Computed values

2H-copper(I) aluminate (P63/mmc, No. 194) / PBEsol / min. optical phonon freq. at Γ (imag. as negative): 72.51 cm^-1
Ga2AlPAs2 (Imm2, No. 44), +1% biaxial strain parallel to (001) / PBE / min. optical phonon freq. at Γ (imag. as negative): 76.26 cm^-1
AlNO4 (P3121) / MACE-MPA-0+D3(BJ) (machine-learned potential) / min. optical phonon freq. at Γ (imag. as negative): 84.13 cm^-1
SnSiO4 (Cmmm), +1% biaxial strain in the (010) plane / PBEsol / min. optical phonon freq. at Γ (imag. as negative): 151.4 cm^-1
ordered In0.5Ga0.5Sb (R-3m, No. 166) / PBEsol / min. optical phonon freq. at Γ (imag. as negative): 72.33 cm^-1
Cd2BeS2Se (P3m1, No. 156) / PBE / min. optical phonon freq. at Γ (imag. as negative): 33.47 cm^-1
AlB2-type niobium diboride (P6/mmm, No. 191) / r2SCAN / min. optical phonon freq. at Γ (imag. as negative): 425.6 cm^-1
rutile-type zirconium oxide, +2.4% (100) biaxial strain, out-of-plane dimension fixed / PBE / min. optical phonon freq. at Γ (imag. as negative): 94.36 cm^-1 / one-third of the trace of the high-frequency dielectric tensor: 5.154 / zero-frequency electronic refractive index (directional average): 2.270; vs expt.: unstrained ZrO2 (phase not stated): electronic permittivity 4.84, refractive index 2.1 (at 633 nm)
SnSi3 (P3m1), +1.2% uniaxial strain along [1-100] / LDA / min. optical phonon freq. at Γ (imag. as negative): 70.79 cm^-1
Fe5NiTe6 (P-3m1, No. 164) / PET-OMat-S (machine-learned potential) / min. optical phonon freq. at Γ (imag. as negative): 41.12 cm^-1
PbSi3C4 (Pmm2, No. 25) / PET-MAD-S 1.6 (machine-learned potential) / min. optical phonon freq. at Γ (imag. as negative): 132.4 cm^-1
InBNP (P3m1, No. 156) / MACE-MPA-0 (machine-learned potential) / min. optical phonon freq. at Γ (imag. as negative): 96.37 cm^-1